Relaxed structures from a DFT study of In on Ta's site at the 1/2⟨111⟩ screw dislocation in Ta (Im-3m)

They can include metastable forms and reference structures, such as a clean host or a free molecule. Learned potentials proposed many of the starting structures, and made any amorphous part.

The defect in the dipole's cell (InTa404), relaxed in PBEsol with the first 222 atoms held:
405
Lattice="20.1175 -20.9409 1.3583 20.1175 20.9409 -1.3583 0 0 8.5265" pbc="T T T"
Ta 20.804 17.443 -1.094
Ta 11.43 10.471 -0.601
Ta 15.443 8.143 -0.408
Ta 23.48 12.792 -0.355
Ta 19.458 5.823 -0.274
Ta 19.456 10.471 -0.34
Ta 19.46 15.12 -0.248
Ta 6.075 5.815 -0.018
Ta 15.485 -1.178 0.117
Ta 10.098 3.543 0.249
Ta 4.705 -1.177 0.336
Ta 10.095 8.146 0.263
Ta 11.452 -3.509 0.509
Ta 14.115 5.815 0.529
Ta 14.104 10.471 0.475
Ta 26.17 12.791 0.496
Ta 11.443 -8.153 0.598
Ta 18.118 8.146 0.607
Ta 22.138 10.472 0.596
Ta 18.118 12.797 0.62
Ta 8.746 1.156 0.714
Ta 4.737 3.485 0.741
Ta 22.138 15.115 0.682
Ta 18.129 3.491 0.756
Ta 7.401 -5.836 0.891
Ta 14.124 1.143 0.868
Ta 18.154 -1.172 1.024
Ta 8.749 5.826 1.104
Ta 18.168 -5.827 1.238
Ta 3.366 -3.504 1.169
Ta 7.351 -1.213 1.179
Ta 22.187 -12.796 1.279
Ta 18.167 -10.471 1.303
Ta 22.187 -8.145 1.292
Ta 14.141 -3.52 1.258
Ta 26.201 -10.47 1.424
Ta 14.135 -8.151 1.41
Ta 12.771 8.145 1.365
Ta 3.385 1.16 1.489
Ta 12.771 3.489 1.484
Ta 16.779 10.472 1.513
Ta 10.095 -5.832 1.634
Ta 10.096 -1.192 1.639
Ta 16.785 5.818 1.579
Ta 20.797 8.15 1.568
Ta 20.796 12.794 1.581
Ta 24.825 15.109 1.56
Ta 20.804 17.443 1.748
Ta 16.803 1.158 1.829
Ta 7.421 3.49 1.853
Ta 6.049 -3.521 2.023
Ta 20.845 -15.119 2.147
Ta 16.823 -3.507 2.117
Ta 12.84 -1.213 2.105
Ta 20.849 -10.471 2.239
Ta 20.847 -5.822 2.173
Ta 11.442 5.825 2.249
Ta 11.43 10.471 2.241
Ta 24.862 -12.799 2.291
Ta 16.826 -8.151 2.261
Ta 2.035 -1.172 2.281
Ta 12.789 -5.837 2.379
Ta 6.066 1.143 2.444
Ta 15.443 8.143 2.435
Ta 28.875 -10.47 2.5
Ta 19.456 10.471 2.502
Ta 23.48 12.792 2.488
Ta 11.444 1.152 2.59
Ta 15.453 3.483 2.594
Ta 19.458 5.823 2.568
Ta 19.46 15.12 2.594
Ta 8.746 -8.153 2.663
Ta 8.739 -3.509 2.764
Ta 6.075 5.815 2.825
Ta 19.502 -3.498 3.03
Ta 15.485 -1.178 2.959
Ta 23.519 -15.124 3.134
Ta 10.098 3.543 3.091
Ta 10.095 8.146 3.105
Ta 19.509 -12.793 3.16
Ta 23.526 -10.471 3.228
Ta 19.508 -8.149 3.173
Ta 15.482 -5.833 3.197
Ta 4.705 -1.177 3.178
Ta 14.104 10.471 3.317
Ta 26.17 12.791 3.339
Ta 27.534 -12.796 3.361
Ta 11.443 -8.153 3.44
Ta 11.452 -3.509 3.352
Ta 14.115 5.815 3.371
Ta 18.118 8.146 3.449
Ta 22.138 10.472 3.438
Ta 18.118 12.796 3.462
Ta 22.138 15.115 3.524
Ta 8.746 1.156 3.556
Ta 4.737 3.485 3.583
Ta 18.129 3.491 3.598
Ta 7.401 -5.836 3.733
Ta 14.124 1.143 3.71
Ta 22.175 -17.45 3.944
Ta 18.154 -1.172 3.866
Ta 8.749 5.826 3.946
Ta 3.366 -3.504 4.011
Ta 7.351 -1.213 4.021
Ta 22.187 -12.796 4.121
Ta 18.167 -10.471 4.145
Ta 22.187 -8.145 4.134
Ta 18.168 -5.827 4.08
Ta 14.141 -3.52 4.1
Ta 12.771 8.145 4.207
Ta 26.201 -10.47 4.266
Ta 14.135 -8.151 4.252
Ta 3.385 1.16 4.331
Ta 12.771 3.489 4.326
Ta 16.785 5.818 4.422
Ta 20.797 8.15 4.41
Ta 16.779 10.472 4.355
Ta 20.796 12.794 4.423
Ta 24.825 15.109 4.402
Ta 10.095 -5.832 4.476
Ta 10.096 -1.192 4.481
Ta 20.804 17.443 4.59
Ta 16.803 1.158 4.671
Ta 7.421 3.49 4.695
Ta 6.049 -3.521 4.865
Ta 12.84 -1.213 4.947
Ta 20.845 -15.119 4.989
Ta 20.846 -5.822 5.015
Ta 16.823 -3.507 4.959
Ta 24.862 -12.799 5.134
Ta 20.849 -10.471 5.081
Ta 16.826 -8.151 5.103
Ta 2.035 -1.172 5.123
Ta 11.441 5.825 5.091
Ta 11.43 10.471 5.083
Ta 12.789 -5.837 5.221
Ta 28.875 -10.47 5.342
Ta 6.066 1.143 5.286
Ta 15.443 8.143 5.277
Ta 19.456 10.471 5.344
Ta 23.48 12.792 5.33
Ta 11.444 1.152 5.432
Ta 15.453 3.483 5.436
Ta 19.458 5.823 5.41
Ta 19.46 15.12 5.436
Ta 8.746 -8.153 5.505
Ta 8.739 -3.509 5.606
Ta 6.075 5.815 5.667
Ta 15.485 -1.178 5.801
Ta 19.502 -3.498 5.872
Ta 10.098 3.543 5.934
Ta 10.094 8.146 5.947
Ta 23.519 -15.124 5.976
Ta 19.509 -12.793 6.002
Ta 19.508 -8.149 6.015
Ta 15.482 -5.833 6.039
Ta 4.705 -1.177 6.02
Ta 23.526 -10.471 6.07
Ta 27.534 -12.796 6.204
Ta 11.452 -3.509 6.194
Ta 14.115 5.815 6.213
Ta 14.104 10.471 6.159
Ta 26.17 12.791 6.181
Ta 11.443 -8.153 6.282
Ta 18.118 8.146 6.291
Ta 22.138 10.472 6.28
Ta 18.118 12.796 6.304
Ta 8.746 1.156 6.398
Ta 4.736 3.485 6.425
Ta 18.129 3.491 6.441
Ta 22.138 15.115 6.365
Ta 7.401 -5.836 6.575
Ta 14.124 1.143 6.553
Ta 18.154 -1.172 6.708
Ta 22.175 -17.45 6.786
Ta 8.749 5.826 6.788
Ta 18.168 -5.827 6.922
Ta 3.366 -3.504 6.854
Ta 14.141 -3.52 6.942
Ta 7.351 -1.213 6.863
Ta 22.187 -12.796 6.963
Ta 18.167 -10.471 6.987
Ta 22.187 -8.145 6.976
Ta 12.771 8.145 7.049
Ta 26.201 -10.47 7.108
Ta 14.135 -8.151 7.094
Ta 3.385 1.16 7.173
Ta 12.771 3.489 7.168
Ta 16.779 10.472 7.197
Ta 24.825 15.109 7.244
Ta 10.095 -5.832 7.318
Ta 10.096 -1.192 7.323
Ta 16.785 5.818 7.263
Ta 20.797 8.15 7.252
Ta 20.796 12.794 7.264
Ta 16.803 1.158 7.513
Ta 7.421 3.49 7.536
Ta 6.049 -3.521 7.707
Ta 20.845 -15.119 7.831
Ta 16.823 -3.507 7.802
Ta 12.839 -1.213 7.789
Ta 20.849 -10.471 7.924
Ta 16.826 -8.151 7.946
Ta 20.847 -5.822 7.858
Ta 11.442 5.825 7.933
Ta 24.862 -12.799 7.976
Ta 2.035 -1.172 7.965
Ta 12.789 -5.837 8.063
Ta 6.066 1.143 8.128
Ta 28.875 -10.47 8.185
Ta 8.746 -8.153 8.347
Ta 11.444 1.152 8.274
Ta 15.453 3.483 8.277
Ta 8.739 -3.509 8.448
Ta 19.502 -3.498 8.715
Ta 23.519 -15.124 8.819
Ta 19.508 -12.793 8.845
Ta 23.526 -10.471 8.913
Ta 19.508 -8.149 8.858
Ta 15.482 -5.833 8.882
Ta 27.534 -12.796 9.046
Ta 22.175 -17.45 9.629
Ta 27.518 10.471 -0.53
Ta 23.481 8.153 -0.36
Ta 15.442 12.799 -0.394
Ta 23.473 3.513 -0.211
Ta 19.472 1.164 -0.065
Ta 34.277 3.515 -0.14
Ta 19.482 19.775 -0.011
In 30.201 1.245 0.269
Ta 30.21 5.818 0.267
Ta 27.541 -3.477 0.407
Ta 36.933 -1.166 0.407
Ta 27.536 -8.141 0.533
Ta 26.173 8.152 0.491
Ta 33.011 1.212 0.701
Ta 26.145 3.515 0.655
Ta 22.135 5.831 0.665
Ta 31.555 -5.821 0.797
Ta 18.131 17.449 0.795
Ta 22.142 1.172 0.882
Ta 26.176 -1.135 1.029
Ta 32.897 5.822 0.996
Ta 22.174 -3.493 1.144
Ta 18.169 -15.111 1.213
Ta 35.568 -3.485 1.16
Ta 31.593 -1.152 1.206
Ta 28.864 8.153 1.304
Ta 14.132 -12.79 1.4
Ta 26.195 -5.81 1.366
Ta 12.77 12.796 1.381
Ta 28.792 3.55 1.45
Ta 24.816 5.837 1.55
Ta 24.825 10.472 1.481
Ta 10.094 -10.471 1.629
Ta 30.211 -8.142 1.636
Ta 35.636 1.178 1.561
Ta 16.787 15.122 1.608
Ta 30.228 -3.527 1.657
Ta 20.798 3.502 1.713
Ta 24.804 1.18 1.784
Ta 20.834 -19.777 1.908
Ta 34.232 -5.817 1.919
Ta 20.825 -1.167 1.965
Ta 31.556 3.49 1.961
Ta 16.83 -17.431 2.079
Ta 24.853 -3.481 2.144
Ta 28.861 -1.145 2.134
Ta 31.556 8.146 2.074
Ta 16.824 -12.79 2.25
Ta 24.864 -8.141 2.307
Ta 34.247 -1.144 2.285
Ta 27.517 10.472 2.312
Ta 12.787 -10.471 2.428
Ta 27.499 5.854 2.384
Ta 28.867 -5.817 2.49
Ta 38.277 1.172 2.457
Ta 23.479 8.154 2.482
Ta 15.443 12.798 2.45
Ta 23.47 3.511 2.633
Ta 27.416 1.204 2.673
Ta 34.253 3.518 2.702
Ta 19.475 1.164 2.777
Ta 19.482 19.775 2.832
Ta 32.894 -3.497 2.898
Ta 23.495 -1.16 2.914
Ta 19.506 -17.441 2.991
Ta 30.183 1.186 3.138
Ta 30.205 5.817 3.104
Ta 15.48 -15.109 3.17
Ta 23.522 -5.819 3.162
Ta 36.925 -1.164 3.248
Ta 15.479 -10.472 3.261
Ta 27.535 -3.485 3.255
Ta 26.17 8.155 3.338
Ta 27.536 -8.144 3.375
Ta 32.955 1.211 3.534
Ta 26.153 3.526 3.501
Ta 22.135 5.831 3.508
Ta 31.555 -5.823 3.638
Ta 18.129 17.45 3.637
Ta 22.144 1.172 3.721
Ta 32.908 5.839 3.839
Ta 26.172 -1.146 3.876
Ta 22.178 -3.491 3.987
Ta 35.571 -3.488 4.001
Ta 31.565 -1.143 4.042
Ta 18.166 -15.113 4.054
Ta 28.867 8.15 4.147
Ta 14.132 -12.791 4.237
Ta 26.194 -5.815 4.209
Ta 12.769 12.797 4.223
Ta 28.845 3.503 4.26
Ta 24.825 10.473 4.323
Ta 35.617 1.176 4.393
Ta 24.821 5.833 4.396
Ta 10.094 -10.472 4.471
Ta 30.211 -8.145 4.478
Ta 30.209 -3.538 4.493
Ta 16.785 15.123 4.45
Ta 24.805 1.177 4.634
Ta 20.799 3.501 4.555
Ta 20.833 -19.777 4.749
Ta 34.229 -5.815 4.762
Ta 20.824 -1.166 4.807
Ta 31.579 3.503 4.795
Ta 16.826 -17.433 4.922
Ta 31.556 8.149 4.916
Ta 24.852 -3.486 4.987
Ta 28.857 -1.138 4.969
Ta 16.824 -12.789 5.091
Ta 24.862 -8.144 5.148
Ta 34.252 -1.147 5.133
Ta 27.514 5.839 5.216
Ta 27.518 10.471 5.155
Ta 12.789 -10.471 5.27
Ta 28.866 -5.822 5.334
Ta 38.28 1.171 5.296
Ta 23.481 8.153 5.325
Ta 15.442 12.8 5.292
Ta 27.471 1.21 5.501
Ta 23.478 3.51 5.472
Ta 34.271 3.528 5.541
Ta 19.473 1.164 5.62
Ta 32.887 -3.488 5.732
Ta 19.481 19.774 5.674
Ta 19.506 -17.44 5.833
Ta 23.498 -1.164 5.757
Ta 30.238 1.185 5.925
Ta 15.484 -15.109 6.012
Ta 23.52 -5.82 6.004
Ta 30.215 5.817 5.957
Ta 15.481 -10.469 6.102
Ta 27.528 -3.495 6.089
Ta 36.929 -1.162 6.091
Ta 27.535 -8.145 6.218
Ta 26.174 8.15 6.181
Ta 26.168 3.515 6.341
Ta 22.138 5.829 6.349
Ta 33.011 1.203 6.362
Ta 31.555 -5.819 6.482
Ta 18.133 17.447 6.48
Ta 22.145 1.172 6.559
Ta 26.176 -1.144 6.725
Ta 32.922 5.851 6.671
Ta 22.176 -3.492 6.829
Ta 35.57 -3.483 6.845
Ta 18.17 -15.112 6.896
Ta 31.564 -1.155 6.876
Ta 28.866 8.147 6.989
Ta 14.135 -12.787 7.08
Ta 26.191 -5.816 7.052
Ta 28.862 3.492 7.094
Ta 12.77 12.799 7.065
Ta 35.619 1.178 7.244
Ta 24.824 5.834 7.237
Ta 24.826 10.471 7.165
Ta 10.094 -10.472 7.312
Ta 30.212 -8.143 7.32
Ta 30.19 -3.528 7.328
Ta 16.786 15.125 7.292
Ta 20.799 3.501 7.397
Ta 24.783 1.179 7.465
Ta 20.831 -19.778 7.592
Ta 34.228 -5.811 7.605
Ta 20.824 -1.166 7.649
Ta 31.625 3.541 7.606
Ta 16.834 -17.432 7.762
Ta 24.855 -3.484 7.829
Ta 28.83 -1.144 7.802
Ta 31.558 8.152 7.76
Ta 16.826 -12.788 7.934
Ta 24.864 -8.142 7.991
Ta 34.246 -1.137 7.98
Ta 12.789 -10.47 8.114
Ta 38.28 1.171 8.135
Ta 27.523 5.822 8.059
Ta 28.867 -5.82 8.176
Ta 27.4 1.211 8.333
Ta 32.881 -3.48 8.581
Ta 23.491 -1.165 8.599
Ta 19.506 -17.44 8.675
Ta 23.521 -5.817 8.847
Ta 15.487 -15.105 8.858
Ta 15.481 -10.471 8.945

The defect in the dipole's cell (InTa404), relaxed in PBEsol with the first 222 atoms held:
405
Lattice="20.1175 -20.9409 1.3583 20.1175 20.9409 -1.3583 0 0 8.5265" pbc="T T T"
Ta 20.804 17.443 -1.094
Ta 27.516 10.471 -0.531
Ta 15.443 8.143 -0.408
Ta 23.48 12.792 -0.355
Ta 19.458 5.823 -0.274
Ta 19.456 10.471 -0.34
Ta 19.46 15.12 -0.248
Ta 6.075 5.815 -0.018
Ta 15.485 -1.178 0.117
Ta 10.098 3.543 0.249
Ta 4.705 -1.177 0.336
Ta 10.095 8.146 0.263
Ta 11.452 -3.509 0.509
Ta 14.115 5.815 0.529
Ta 26.17 12.791 0.496
Ta 11.443 -8.153 0.598
Ta 18.118 8.146 0.607
Ta 22.138 10.472 0.596
Ta 18.118 12.797 0.62
Ta 8.746 1.156 0.714
Ta 4.737 3.485 0.741
Ta 22.138 15.115 0.682
Ta 18.129 3.491 0.756
Ta 7.401 -5.836 0.891
Ta 14.124 1.143 0.868
Ta 8.749 5.826 1.104
Ta 18.167 -15.114 1.217
Ta 18.168 -5.827 1.238
Ta 3.366 -3.504 1.169
Ta 7.351 -1.213 1.179
Ta 22.187 -12.796 1.279
Ta 18.167 -10.471 1.303
Ta 14.141 -3.52 1.258
Ta 14.135 -8.151 1.41
Ta 12.771 8.145 1.365
Ta 3.385 1.16 1.489
Ta 12.771 3.489 1.484
Ta 16.779 10.472 1.513
Ta 24.824 10.471 1.48
Ta 10.094 -10.47 1.628
Ta 10.095 -5.832 1.634
Ta 10.096 -1.192 1.639
Ta 16.785 5.818 1.579
Ta 20.797 8.15 1.568
Ta 20.796 12.794 1.581
Ta 24.825 15.109 1.56
Ta 20.804 17.443 1.748
Ta 16.803 1.158 1.829
Ta 20.829 -19.777 1.908
Ta 7.421 3.49 1.853
Ta 6.049 -3.521 2.023
Ta 20.845 -15.119 2.147
Ta 16.823 -3.507 2.117
Ta 12.84 -1.213 2.105
Ta 20.849 -10.471 2.239
Ta 11.442 5.825 2.249
Ta 16.825 -12.791 2.253
Ta 24.862 -12.799 2.291
Ta 16.826 -8.151 2.261
Ta 2.035 -1.172 2.281
Ta 27.516 10.471 2.311
Ta 12.789 -10.47 2.43
Ta 12.789 -5.837 2.379
Ta 6.066 1.143 2.444
Ta 15.443 8.143 2.435
Ta 19.456 10.471 2.502
Ta 23.48 12.792 2.488
Ta 11.444 1.152 2.59
Ta 15.453 3.483 2.594
Ta 19.458 5.823 2.568
Ta 19.46 15.12 2.594
Ta 8.746 -8.153 2.663
Ta 8.739 -3.509 2.764
Ta 6.075 5.815 2.825
Ta 19.501 -17.442 2.993
Ta 15.485 -1.178 2.959
Ta 23.519 -15.124 3.134
Ta 10.098 3.543 3.091
Ta 10.095 8.146 3.105
Ta 19.509 -12.793 3.16
Ta 19.508 -8.149 3.173
Ta 15.482 -5.833 3.197
Ta 4.705 -1.177 3.178
Ta 15.481 -10.47 3.261
Ta 26.17 12.791 3.339
Ta 27.534 -12.796 3.361
Ta 11.443 -8.153 3.44
Ta 11.452 -3.509 3.352
Ta 14.115 5.815 3.371
Ta 18.118 8.146 3.449
Ta 22.138 10.472 3.438
Ta 18.118 12.796 3.462
Ta 22.138 15.115 3.524
Ta 8.746 1.156 3.556
Ta 4.737 3.485 3.583
Ta 18.129 3.491 3.598
Ta 7.401 -5.836 3.733
Ta 14.124 1.143 3.71
Ta 22.175 -17.45 3.944
Ta 8.749 5.826 3.946
Ta 3.366 -3.504 4.011
Ta 7.351 -1.213 4.021
Ta 18.167 -15.114 4.059
Ta 22.187 -12.796 4.121
Ta 18.167 -10.471 4.145
Ta 18.168 -5.827 4.08
Ta 14.141 -3.52 4.1
Ta 12.771 8.145 4.207
Ta 14.135 -8.151 4.252
Ta 3.385 1.16 4.331
Ta 12.771 3.489 4.326
Ta 24.824 10.471 4.322
Ta 16.785 5.818 4.422
Ta 20.797 8.15 4.41
Ta 16.779 10.472 4.355
Ta 20.796 12.794 4.423
Ta 24.825 15.109 4.402
Ta 10.094 -10.47 4.47
Ta 10.095 -5.832 4.476
Ta 10.096 -1.192 4.481
Ta 20.804 17.443 4.59
Ta 16.803 1.158 4.671
Ta 7.421 3.49 4.695
Ta 20.829 -19.777 4.751
Ta 6.049 -3.521 4.865
Ta 12.84 -1.213 4.947
Ta 20.845 -15.119 4.989
Ta 16.823 -3.507 4.959
Ta 16.824 -12.791 5.095
Ta 24.862 -12.799 5.134
Ta 20.849 -10.471 5.081
Ta 16.826 -8.151 5.103
Ta 2.035 -1.172 5.123
Ta 11.441 5.825 5.091
Ta 12.789 -5.837 5.221
Ta 27.516 10.471 5.153
Ta 12.789 -10.47 5.272
Ta 6.066 1.143 5.286
Ta 15.443 8.143 5.277
Ta 19.456 10.471 5.344
Ta 23.48 12.792 5.33
Ta 11.444 1.152 5.432
Ta 15.453 3.483 5.436
Ta 19.458 5.823 5.41
Ta 19.46 15.12 5.436
Ta 8.746 -8.153 5.505
Ta 8.739 -3.509 5.606
Ta 6.075 5.815 5.667
Ta 19.501 -17.442 5.835
Ta 15.485 -1.178 5.801
Ta 10.098 3.543 5.934
Ta 10.094 8.146 5.947
Ta 23.519 -15.124 5.976
Ta 19.509 -12.793 6.002
Ta 19.508 -8.149 6.015
Ta 15.482 -5.833 6.039
Ta 4.705 -1.177 6.02
Ta 15.481 -10.47 6.103
Ta 27.534 -12.796 6.204
Ta 11.452 -3.509 6.194
Ta 14.115 5.815 6.213
Ta 26.17 12.791 6.181
Ta 11.443 -8.153 6.282
Ta 18.118 8.146 6.291
Ta 22.138 10.472 6.28
Ta 18.118 12.796 6.304
Ta 8.746 1.156 6.398
Ta 4.736 3.485 6.425
Ta 18.129 3.491 6.441
Ta 22.138 15.115 6.365
Ta 7.401 -5.836 6.575
Ta 14.124 1.143 6.553
Ta 22.175 -17.45 6.786
Ta 8.749 5.826 6.788
Ta 18.167 -15.114 6.901
Ta 18.168 -5.827 6.922
Ta 3.366 -3.504 6.854
Ta 14.141 -3.52 6.942
Ta 7.351 -1.213 6.863
Ta 22.187 -12.796 6.963
Ta 18.167 -10.471 6.987
Ta 12.771 8.145 7.049
Ta 14.135 -8.151 7.094
Ta 3.385 1.16 7.173
Ta 12.771 3.489 7.168
Ta 16.779 10.472 7.197
Ta 24.824 10.471 7.163
Ta 24.825 15.109 7.244
Ta 10.094 -10.47 7.313
Ta 10.095 -5.832 7.318
Ta 10.096 -1.192 7.323
Ta 16.785 5.818 7.263
Ta 20.797 8.15 7.252
Ta 20.796 12.794 7.264
Ta 16.803 1.158 7.513
Ta 7.421 3.49 7.536
Ta 20.829 -19.777 7.593
Ta 6.049 -3.521 7.707
Ta 20.845 -15.119 7.831
Ta 16.823 -3.507 7.802
Ta 12.839 -1.213 7.789
Ta 16.824 -12.791 7.938
Ta 20.849 -10.471 7.924
Ta 16.826 -8.151 7.946
Ta 11.442 5.825 7.933
Ta 24.862 -12.799 7.976
Ta 2.035 -1.172 7.965
Ta 12.789 -10.47 8.114
Ta 12.789 -5.837 8.063
Ta 6.066 1.143 8.128
Ta 8.746 -8.153 8.347
Ta 11.444 1.152 8.274
Ta 15.453 3.483 8.277
Ta 8.739 -3.509 8.448
Ta 19.501 -17.442 8.678
Ta 23.519 -15.124 8.819
Ta 19.508 -12.793 8.845
Ta 15.481 -10.47 8.946
Ta 19.508 -8.149 8.858
Ta 15.482 -5.833 8.882
Ta 27.534 -12.796 9.046
Ta 22.175 -17.45 9.629
Ta 11.431 10.466 -0.599
Ta 23.478 8.155 -0.363
Ta 15.447 12.798 -0.393
Ta 23.474 3.512 -0.226
Ta 19.476 1.163 -0.069
Ta 34.254 3.518 -0.123
Ta 19.475 19.779 -0.01
Ta 30.188 1.22 0.288
Ta 30.212 5.832 0.267
Ta 36.916 -1.158 0.405
Ta 27.534 -8.152 0.542
Ta 27.528 -3.559 0.473
Ta 26.17 8.157 0.488
Ta 14.106 10.471 0.475
Ta 26.149 3.551 0.638
Ta 32.933 1.221 0.725
Ta 22.135 5.831 0.658
Ta 31.564 -5.839 0.797
Ta 18.131 17.453 0.796
Ta 22.152 1.172 0.865
Ta 18.156 -1.173 1.023
Ta 26.203 -1.142 1.016
Ta 32.906 5.839 1.01
Ta 22.184 -3.489 1.14
Ta 35.569 -3.486 1.154
Ta 31.554 -1.161 1.165
Ta 22.187 -8.146 1.293
Ta 28.865 8.155 1.298
Ta 14.136 -12.79 1.402
Ta 26.199 -10.473 1.428
Ta 26.186 -5.838 1.393
Ta 28.853 3.516 1.378
Ta 12.775 12.791 1.384
Ta 24.821 5.839 1.541
Ta 30.213 -8.157 1.646
Ta 35.594 1.178 1.559
Ta 16.786 15.127 1.608
Ta 30.241 -3.581 1.688
Ta 20.803 3.499 1.706
Ta 24.826 1.178 1.765
Ta 34.236 -5.819 1.918
Ta 20.832 -1.165 1.957
Ta 31.568 3.52 1.988
Ta 16.82 -17.437 2.087
Ta 24.868 -3.479 2.144
Ta 31.562 8.157 2.079
Ta 20.849 -5.821 2.174
Ta 28.88 -1.168 2.184
Ta 11.431 10.467 2.244
Ta 24.86 -8.144 2.314
Ta 34.239 -1.144 2.292
Ta 27.521 5.844 2.357
Ta 15.447 12.796 2.449
Ta 28.875 -10.474 2.506
Ta 28.865 -5.837 2.511
Ta 38.27 1.174 2.458
Ta 23.478 8.154 2.478
Ta 27.47 1.213 2.606
Ta 23.478 3.509 2.616
Ta 34.256 3.519 2.718
Ta 19.475 1.163 2.773
Ta 19.478 19.778 2.832
Ta 32.893 -3.496 2.89
Ta 23.497 -1.157 2.903
Ta 19.504 -3.499 3.029
Ta 30.196 1.193 3.123
Ta 30.213 5.837 3.109
Ta 15.482 -15.108 3.182
Ta 23.525 -10.472 3.23
Ta 23.523 -5.811 3.167
Ta 36.92 -1.156 3.248
Ta 27.546 -3.491 3.285
Ta 26.17 8.157 3.33
Ta 14.106 10.468 3.317
Ta 27.536 -8.146 3.388
Ta 26.16 3.535 3.471
Ta 22.134 5.83 3.5
Ta 31.565 -5.836 3.647
Ta 32.952 1.212 3.562
Ta 18.134 17.452 3.637
Ta 22.151 1.175 3.707
Ta 26.181 -1.128 3.849
Ta 18.153 -1.173 3.864
Ta 32.906 5.835 3.853
Ta 22.183 -3.491 3.982
Ta 35.574 -3.483 3.997
Ta 31.552 -1.166 3.999
Ta 22.188 -8.144 4.137
Ta 28.865 8.154 4.141
Ta 14.136 -12.789 4.245
Ta 26.191 -5.817 4.224
Ta 28.853 3.521 4.226
Ta 12.775 12.792 4.222
Ta 26.199 -10.471 4.271
Ta 35.599 1.178 4.403
Ta 24.82 5.841 4.379
Ta 30.211 -8.149 4.485
Ta 30.209 -3.537 4.519
Ta 20.8 3.501 4.548
Ta 16.788 15.126 4.45
Ta 24.808 1.188 4.606
Ta 34.238 -5.815 4.761
Ta 20.826 -1.164 4.801
Ta 31.564 3.509 4.822
Ta 16.822 -17.436 4.929
Ta 31.562 8.155 4.921
Ta 20.849 -5.819 5.016
Ta 24.864 -3.469 4.997
Ta 28.854 -1.125 4.97
Ta 34.251 -1.146 5.126
Ta 11.431 10.467 5.085
Ta 24.863 -8.139 5.157
Ta 27.516 5.845 5.2
Ta 28.874 -10.471 5.347
Ta 38.272 1.174 5.3
Ta 23.48 8.152 5.321
Ta 15.448 12.796 5.292
Ta 28.867 -5.819 5.351
Ta 27.448 1.265 5.435
Ta 23.474 3.516 5.456
Ta 19.473 1.165 5.616
Ta 34.253 3.516 5.562
Ta 32.892 -3.493 5.738
Ta 23.479 -1.149 5.735
Ta 19.476 19.778 5.675
Ta 19.502 -3.499 5.872
Ta 15.482 -15.109 6.024
Ta 23.525 -5.811 6.009
Ta 30.204 1.191 5.958
Ta 30.21 5.833 5.952
Ta 23.526 -10.468 6.072
Ta 27.547 -3.473 6.119
Ta 36.923 -1.158 6.091
Ta 27.534 -8.144 6.229
Ta 26.172 8.156 6.172
Ta 14.106 10.468 6.159
Ta 26.158 3.535 6.322
Ta 22.133 5.831 6.343
Ta 32.951 1.191 6.397
Ta 31.576 -5.857 6.478
Ta 18.13 17.451 6.481
Ta 22.145 1.178 6.553
Ta 18.154 -1.172 6.707
Ta 26.125 -1.109 6.663
Ta 32.903 5.832 6.696
Ta 22.179 -3.49 6.826
Ta 35.571 -3.482 6.839
Ta 31.573 -1.189 6.832
Ta 22.187 -8.144 6.978
Ta 28.865 8.158 6.983
Ta 14.135 -12.791 7.087
Ta 26.2 -10.47 7.113
Ta 26.201 -5.801 7.068
Ta 28.846 3.511 7.072
Ta 12.776 12.79 7.071
Ta 35.596 1.178 7.245
Ta 24.82 5.842 7.219
Ta 30.211 -8.156 7.328
Ta 30.243 -3.6 7.35
Ta 16.79 15.124 7.292
Ta 20.8 3.5 7.391
Ta 24.816 1.198 7.451
Ta 34.243 -5.821 7.603
Ta 20.831 -1.165 7.647
Ta 31.56 3.5 7.671
Ta 16.82 -17.436 7.771
Ta 24.865 -3.475 7.834
In 28.827 -1.182 7.842
Ta 31.56 8.154 7.762
Ta 20.848 -5.821 7.858
Ta 24.861 -8.14 7.994
Ta 34.228 -1.144 7.97
Ta 27.518 5.851 8.042
Ta 38.269 1.172 8.142
Ta 28.874 -10.474 8.189
Ta 28.878 -5.84 8.192
Ta 27.439 1.262 8.298
Ta 32.884 -3.498 8.57
Ta 23.519 -1.156 8.585
Ta 19.504 -3.5 8.713
Ta 15.48 -15.11 8.866
Ta 23.526 -10.471 8.914
Ta 23.521 -5.815 8.85
